At the GGA-PBEsol level, a Rh atom occupying an Ir lattice site (Rh_Ir) in IrPt₃ (space group Pm-3m) (1 out of 8) shows a density of states within about 0.4 eV of the Fermi level of 1.418 states/eV per atom.
According to r2SCAN+SOC, a Sb atom occupying an As lattice site (Sb_As) (site 5 of 5) in ordered In₀.₆₂₅Al₀.₃₇₅P₀.₃₇₅As₀.₆₂₅ (space group Pm) (1 out of 10) (remark: doubtful: it includes the strain energy of another functional's geometry) has a substitution energy of 0.73 eV.
At the LDA level, a Fe atom occupying a Ni lattice site (Fe_Ni) in NiPV (space group P-62m) (1 out of 9) (remark: doubtful: the average over energy may be far from the value at the Fermi level itself, and can even change the other way) shows a density of states within about 0.4 eV of the Fermi level of 0.952 states/eV per atom.
According to GGA-PBEsol, Ce₂O₃S (space group Pn-3m) has a volume of 15.6 Å³/atom.
At the GGA-PBEsol level, a (010) slab of AsBiRh₂ (space group P2₁/c) (thickness t = 9.8 Å) shows a surface energy of 1.01 J/m2.
At the HSE level, a Zn atom occupying a Cu lattice site (Zn_Cu) in CuS₃ScSn (space group P2₁/m) (1 out of 6) shows a substitution energy of 0.67 eV.
At the GGA-PBEsol level, GaGe₂SnTi₂ (space group P1) shows a calculated band gap of 0.00 eV.
At the GGA-PBEsol level, Al₄AuPt₃Y₂ (space group P-4m2) shows a density of states within about 0.4 eV of the Fermi level of 0.593 states/eV per atom.